{"compound": "ThCr2Si2-type Zn2BaAs2", "system": "neutral Zn vacancy, 25-atom supercell", "method": "DFT-PBEsol", "remark": "doubtful", "electronic density of states near the Fermi level (within about 0.4 eV) [states/eV per atom]": 0.288}
{"compound": "L10 NiFe", "space_group": "P4/mmm", "system": "(101) surface, 16.5 Å film", "method": "DFT-r2SCAN", "remark": "doubtful: it includes the strain energy of another functional's geometry", "specific surface energy [J/m²]": 2.3}
{"compound": "IrAl3", "space_group": "P63/mmc", "method": "DFT (LDA)", "electronic density of states near the Fermi level (within about 0.2 eV) [states/eV per atom]": 0.233}
{"compound": "zircon-type yttrium orthovanadate", "method": "DFT-PBEsol", "theoretical direct band gap [eV]": 2.955, "measured": "band gap = 3.5 eV"}